PBEsol run on ScB3O6 (space group No. 5) finished: mh* (harmonic average over directions) = 2.206 mₑ
AM05 run on KAuS (space group No. 63), [001] axis strained uniaxially by -0.8% finished: mh* (harmonic average over directions) = 0.871 mₑ
PBE run on Cu2PbO2 (space group No. 15), [100]–[010] shear strain: +6.75% (remark: doubtful) finished: mh* (harmonic average over directions) = 1.286 mₑ
PBEsol run on SnC (tin carbide) (space group No. 186), [1-100] axis strained uniaxially by +3% finished: mh* (harmonic average over directions) = 0.187 mₑ, energy relative to the unstrained structure = 9.945 meV atom⁻¹, stress along the uniaxial loading direction (positive for tension) = 6.909 GPa
PBE run on YSc2AlN4 (space group No. 139) finished: mh* (harmonic average over directions) = 0.387 mₑ
r2SCAN run on AlTaO4 (aluminum tantalate) (space group No. 115) (remark: doubtful) finished: mh* (harmonic average over directions) = 1.054 mₑ
LDA run on YNbO4 (yttrium niobate) (space group No. 14), -0.5% (100) biaxial strain finished: mh* (harmonic average over directions) = 3.836 mₑ, energy relative to the unstrained structure = 0.613 meV atom⁻¹, average in-plane stress (tensile positive) = -1.563 GPa
LDA run on ordered In0.4Ga0.6P (space group No. 160) finished: mh* (harmonic average over directions) = 0.183 mₑ
PBE run on GeTi3O8 (space group No. 12) finished: mh* (harmonic average over directions) = 2.309 mₑ
PBEsol run on ordered CsNbI1.5Br1.5 (space group No. 38) (remark: doubtful) finished: mh* (harmonic average over directions) = 1.193 mₑ
MS2 run on GeF4 (germanium tetrafluoride) (space group No. 139), under 2 GPa finished: mh* (harmonic average over directions) = 2.550 mₑ
PW91 run on Li2SnF6 (lithium hexafluorostannate) (space group No. 162), [11-20] axis strained uniaxially by +0.5% (remark: doubtful) finished: mh* (harmonic average over directions) = 2.574 mₑ
r2SCAN run on PbSi9 (space group No. 82), [110]–[001] shear strain: +5.4% (remark: doubtful: the gap is so narrow that the bands may be inverted) finished: mh* (harmonic average over directions) = 0.219 mₑ
r2SCAN+rVV10 run on 2H-molybdenum ditelluride, under 1 GPa finished: mh* (harmonic average over directions) = 1.309 mₑ
vdW-DF-C09 run on Sn2BiTaO6 (space group No. 25) (remark: doubtful) finished: mh* (harmonic average over directions) = 1.806 mₑ
PBEsol run on zinc-blende cadmium selenide, (001)-plane biaxial strain: +2%, cell clamped out of plane finished: mh* (harmonic average over directions) = 0.102 mₑ, energy relative to the unstrained structure = 7.111 meV atom⁻¹, average in-plane stress (tensile positive) = 2.034 GPa; vs experiment: unstrained CdSe (P63mc): hole mass = 0.6 m_e (density-of-states)
PBE run on ordered MgS0.5Te0.5 (space group No. 123), under 2 GPa (remark: doubtful) finished: mh* (harmonic average over directions) = 0.361 mₑ
mBJ run on ordered Sc0.125Ga0.125Al0.75N (space group No. 12), +1.5% (100) biaxial strain finished: mh* (harmonic average over directions) = 0.577 mₑ
PBEsol+U run on SnSi3O8 (space group C2) finished: mh* (harmonic average over directions) = 3.784 mₑ
revPBE run on ordered Hg0.5Cd0.5CO3 (space group No. 148) finished: mh* (harmonic average over directions) = 1.786 mₑ
r2SCAN run on Tl3AsSe3 (space group R3m) finished: mh* (harmonic average over directions) = 0.447 mₑ
rev-vdW-DF2 run on GaY2BN4 (space group No. 25) finished: mh* (harmonic average over directions) = 0.274 mₑ
revTPSS run on Y2Sc3AlN6 (space group Cm) (remark: doubtful: the gap is so narrow that the bands may be inverted) finished: mh* (harmonic average over directions) = 0.459 mₑ
LDA run on Ge2SbAsS5 (space group No. 156) finished: mh* (harmonic average over directions) = 1.272 mₑ